{"formula": "InAlP2 (P-4m2) with Si on 12.5% of the Al sites (1.4×10²¹ cm⁻³)", "case": "ordered alloy, periodic array of neutral dopants, at the undoped r2SCAN lattice, no spin-orbit coupling", "xc": "HSE06 on r²SCAN geometries", "remark": "not checked against measurements; the sampled k-points may miss some valleys", "penetration of the Fermi level into the conduction band of the impurity-free host with as many electrons in a uniform positive background [eV]": 0.437}
{"formula": "InGaZnO4 (R3m) with Sc on 11.1% of the Ga sites (1.4×10²¹ cm⁻³)", "case": "crystal with Ga and Zn in separate layers, periodic array of neutral dopants, at the undoped r2SCAN lattice, no spin-orbit coupling", "xc": "HSE06 on r²SCAN geometries", "remark": "not checked against measurements", "VBM energy of the doped crystal relative to the pristine VBM, after alignment at the host cores [eV]": 0.005, "retained spectral weight at the valence band maximum (VBM) [%]": 99, "Sc contribution to the valence band maximum [%]": 0.3, "conduction-band shift ΔEc relative to the undoped crystal, aligned at the host cores [eV]": 0.129, "retained spectral weight at the conduction band minimum (CBM) [%]": 96, "proportion of the CBM wavefunction residing on Sc [%]": 0.9}
{"formula": "wurtzite aluminum nitride", "sg": "P6₃mc", "case": "Co on the Al site, N↑ − N↓ equivalent to 5 μB at q = +1 and 4 μB at q = 0", "xc": "DD-r²SCAN", "ε(0/+) − Ev [eV]": 0.97, "Ec − ε(0/+) [eV]": 5.68}
{"formula": "α-cristobalite SiO₂(101) with a single-silanol density of 4.9 nm⁻²", "case": "band of the Si-O stretch of OH bonded to Si (one mode per cell) at the reacting site before the step O-HfCl(OH)2* + H2O → O-Hf(OH)3* + HCl (earlier: HfCl4 binds at O-H and loses Cl as HCl, then H2O replaces the grafted group's Cl with OH, releasing HCl (twice)), cell area 1.6 nm²", "xc": "DFT (PBEsol)", "remark": "not checked against measurements; rough, from few k-points", "in-plane IR intensity per cell (x + y) [km/mol]": 150}
{"formula": "3C-silicon carbide", "case": "Pt on the Si site, 3C polytype, charge 0, spin 1, about Cs symmetry, nucleus: C with 4 Si at 1.88 to 1.89 Å, 4.76 Å from the atom with the most spin, mean of 4 alike, the lower in isotropic coupling's size of 2 such", "xc": "r²SCAN on HSE06 geometries", "remark": "the ground state is unsure", "Voronoi spin population of the atom [electrons]": 0.011}
{"formula": "diamond (carbon)", "case": "complex formed by a substitutional Al impurity and a substitutional O impurity, charge -2, spin 1/2, about C1 symmetry, nucleus: C with 3 C at 1.48 to 1.49 Å, with the most spin", "xc": "PBEsol on HSE06 geometries", "isotropic ¹³C hyperfine coupling constant [MHz]": 125, "dipolar part of the ¹³C hyperfine interaction, (A∥ − A_iso)/2 [MHz]": 58.8, "Voronoi spin population of the atom [electrons]": 0.494}
{"formula": "In_As close to the HfO₂–InAs(001) interface, InAs In-terminated", "case": "1.1 Å into the InAs from interface 2, the lower cation-terminated (001) face of InAs against HfO2, at a site bonded to 4 In", "xc": "TASK", "remark": "one site in one model; the same calculation in HSE06 missed its lab check", "effective correlation energy U_eff at charge state -1 [eV]": 0.17}
{"formula": "gaseous Fe(C2H4)(CO)4", "case": "name: tetracarbonyl(ethylene)iron", "xc": "G0W0@ωB97X-D3(BJ)//ωB97X-D3(BJ)", "remark": "not checked against measurements", "binding energy of occupied level 7 counted down from the HOMO, degenerate levels counted once [eV]": 14.1, "binding energy of occupied level 8 counted down from the HOMO, degenerate levels counted once [eV]": 14.7, "binding energy of occupied level 9 counted down from the HOMO, degenerate levels counted once [eV]": 14.7, "binding energy of occupied level 10 counted down from the HOMO, degenerate levels counted once [eV]": 14.7, "binding energy of occupied level 11 counted down from the HOMO, degenerate levels counted once [eV]": 15.5, "binding energy of occupied level 12 counted down from the HOMO, degenerate levels counted once [eV]": 15.7}
{"formula": "Ti/2H-WSe₂ (adatom on a free-standing monolayer, εxx = εyy = +2%)", "xc": "hybrid DFT (HSE06)", "remark": "such sites, shapes and spins missed their lab check", "spin magnetic moment per supercell, charge state +2 [Bohr magnetons]": 2, "d_min(Ti–Se) in charge state +2 [Å]": 2.55, "height of titanium above the surface atomic plane of the 2D layer (charge state +2) [Å]": 1.56, "Bader charge of the Ti atom in charge state +2 [e]": 1.35, "spin magnetic moment per supercell, charge state +1 [Bohr magnetons]": 3, "d_min(Ti–Se) in charge state +1 [Å]": 2.60}
{"formula": "GeS₂ (amorphous)", "case": "one Cl2 molecule", "xc": "transition-state theory on rev-vdW-DF2 on r²SCAN+rVV10 geometries", "remark": "not checked against measurements; a learned potential made the glass; for the intact gas, which may also react with the glass; uncertain by an order of magnitude or more; a real film may be far more permeable; in some cells the gas reacts beyond the saddle, or the barrier is only a lower bound for its path, or one of the path's saddles is unconfirmed, so the barrier may be too low", "log10 of the permeation coefficient in mol/(m·s·Pa) (low-pressure limit, 200 °C, median of 5 cells)": -22.1, "log10 of the permeation coefficient in mol/(m·s·Pa) (low-pressure limit, 400 °C, median of 5 cells)": -20.2}
{"formula": "HCl-dosed clean amorphous HfO₂, 7.5 HCl/nm²", "case": "recoil ejection of H2O from the surface, single trajectory, 0.671 eV kick to the whole H₂O along the outward normal, not covalently bound, O 0.14 Å below the topmost atom, 1.19 nm² surface cell at 0 K", "xc": "r²SCAN molecular dynamics", "remark": "may be off, as the trajectory didn't conserve energy well; a learned potential made the glass", "peak restoring force on the H₂O group [eV/Å]": 0.43, "H₂O displacement along the outward normal at peak force [Å]": 0.42, "H₂O desorption angle, measured from the normal as it comes clear [deg]": 16, "E∥ of H₂O as it clears the surface [eV]": 0.01, "kinetic energy of the H₂O group about its centre of mass as it comes free [eV]": 0.00, "Ek(slab) when the H₂O gets clear of the surface [eV]": 0.04}
{"formula": "wurtzite GaN alloyed with Mg and Si at 8.33% and 8.33% of the cation sites, respectively", "case": "single-domain (0001) epitaxial film, +2% biaxial strain, alloy modeled by one Ga₄₀Mg₄Si₄N₄₈ SQS", "xc": "DFT (r2SCAN)", "remark": "the same calculation in r2SCAN+rVV10 missed its lab check", "piezoelectric strain coefficient d33,f of a clamped thin film, normal to the film plane [pm/V]": 3.01}